Computed values

Q: What does HSE06 hybrid DFT give for a Si vacancy with added 2 H near the interface of SiO2 on Si0.75Ge0.25(001) strained to Si (3.5 Å into the Si0.75Ge0.25 from interface 1) (remark: one site in one model; a nearby site is lower; a lower state of another sort isn't counted; includes a wider rearrangement of the stack; not checked against measurements)?
A: The binding energy (positive if bound) relative to 2 separate atoms of interstitial H 8.3 Å into the Si0.75Ge0.25 (Fermi level at the VBM of Si0.75Ge0.25) is 3.81 eV and the binding energy (positive if bound) relative to 2 separate atoms of interstitial H 8.3 Å into the Si0.75Ge0.25 (Fermi level at mid-gap of Si0.75Ge0.25) is 4.69 eV.